Calculated properties

Na6O2S (P-31m) / DFT-r2SCAN / mean high-frequency relative permittivity 3.183 / polarization-averaged long-wavelength refractive index 1.784
NiPtAg₂O₄ (P2/m), +1.5% uniaxial strain along [010] / DFT-PBEsol / strain energy E_s 1.701 meV atom⁻¹ / uniaxial stress (tension positive) 2.831 GPa
Ta₂AuMg (P4/mmm) / PET-OMat-S (machine-learned potential) / modulus of rigidity (Hill average) 41.02 GPa / VRH-averaged elastic modulus E 110.8 GPa / C11 206.4 GPa / C12 69.54 GPa / C13 103.8 GPa / C33 146.5 GPa
CuIn₄AlS₈ (P4̄2m) / DFT-PBEsol / electron effective mass 0.16 m0
ordered Hf₁.₅Ti₀.₅Pd (P4mm), -1.6% biaxial strain in the (001) plane / DFT-HSE06 / mean density of states in a window of roughly ±0.2 eV centred on E_F 0.516 states/eV per atom / strain energy E_s 2.798 meV atom⁻¹ / average of the two in-plane principal stresses (tension taken as positive) -2.165 GPa
In3Al2AsN2P2 (Cm) / PET-OMAD-S (machine-learned potential) / polycrystalline longitudinal sound velocity 5.440 km s⁻¹ / transverse elastic wave velocity in the polycrystal 2.879 km s⁻¹ / θ_D from the mean sound velocity 358.5 K
TlHSnF₆ (P1) / DFT-PBEsol / calculated electronic band gap 4.00 eV
In₃GaSbAs₃ (P3m1) / DFT-r2SCAN / minimum optical phonon frequency ω_min at the Γ point (imaginary modes negative) 30.71 cm^-1
Zr₂NbMoN₄ (Pmm2) / PET-OMat-S (machine-learned potential) / bulk modulus B 267 GPa
Ba₂AgCuBi₂ (P6̄m2) / TASK (remark: doubtful: the gap is so narrow that the bands may be crossed or inverted) / calculated lowest direct band-gap energy E_dir 0.015 eV
rock-salt AlN, +0.8% uniaxial strain along [111] / DFT-PBEsol / calculated electronic band gap 4.33 eV [experiment: unstrained AlN (2H, P63mc): band gap 6.2 eV (300 K)]
Al₃Ni₂ (Cmmm) / DFT-HSE06 / minimum optical phonon frequency ω_min at the Γ point (imaginary modes negative) 137.1 cm^-1
Ba2SeS2 (Cmc21) / WC / mean atomic volume 29.2 Å³ per atom
Na₂HfWO₆ (R3̄) / TPSSh / calculated electronic band gap 3.26 eV
V₄AgAlC₂ (P6̄m2) / PET-OMat-S (machine-learned potential) / ΔH_f -0.40 eV per atom
IrAsTe (Pca21) / BEEF-vdW / mean atomic volume 20.6 Å³ per atom
ordered Sc₀.₅Al₀.₅N (R3m) / BEEF-vdW / calculated electronic band gap 3.13 eV
BeCdO₂ (I4̄2d), at 3 GPa / DFT-r2SCAN / mean atomic volume 10.1 Å³ per atom
1T-SnSe₂, +3% uniaxial strain along [11-20] / r2SCAN+D3(BJ) / average lateral strain -0.910 %
InGa₂P₃ (P6₃mc) / DFT-r2SCAN / a-axis lattice constant 3.946 angstrom / c-axis lattice parameter 19.61 angstrom / crystal density 4.359 g/cm^3 / mean nearest-neighbor separation 2.392 angstrom
Y4S (R-3m) / MACE-MPA-0 (machine-learned potential) / ΔH_f -0.76 eV per atom
hexagonal Pd₂Ge, +2% biaxial strain in the (0001) plane / SevenNet-l3i5 (machine-learned potential) (remark: without LO-TO splitting) / top zone-centre optical mode 204 cm^-1
In₃GaAs₂NSb (Cm) / DFT-PBEsol / ΔH_f 0.06 eV per atom
CaRuAl₂ (P4/mmm) / DFT-PBEsol / mean ρ_0 × λ over crystal directions 18.09 10⁻¹⁶ Ω m² / ρλ figure of merit for basal-plane transport 16.25 10⁻¹⁶ Ω m² / (ρλ)_c 23.39 10⁻¹⁶ Ω m² / isotropic Poisson ratio (VRH) 0.212 / polycrystalline longitudinal sound velocity 6.272 km s⁻¹ / transverse elastic wave velocity in the polycrystal 3.792 km s⁻¹